Simulation summary

formula & space group & system & functional & remark & A_iso(¹⁷⁷Hf) [MHz] & axial hyperfine constant b of hafnium-177 with A∥ = a + 2b [MHz] \\
\hline
monoclinic HfO2 & - & pair made of a N-for-O substitution and a N-for-O substitution, charge +1, spin 1/2, on the O site with 3 Hf at a mean 2.08 Å and the O site with 3 Hf at a mean 2.08 Å, about C1 symmetry, nucleus: Hf with 6 O at 2.04 to 2.26 Å and 1 N at 2.19 Å, 3.04 Å from the atom with the most spin & r2SCAN on HSE06 geometries & the isotropic part lacks core polarization & 81.0 & 6.01 \\
HfZrO4 & Pc & pair made of an O vacancy defect and an Al-for-Hf substitution, polar orthorhombic phase, Hf and Zr in alternate (001) planes, charge 0, spin 1/2, on the O site with 2 Hf and 2 Zr at a mean 2.19 Å, about C1 symmetry, nucleus: Hf with 6 O at 2.03 to 2.21 Å, with the most spin & PBEsol on HSE06 geometries & hardly checked against measurements for such a metal; the isotropic part lacks core polarization & 126 & 10.4 \\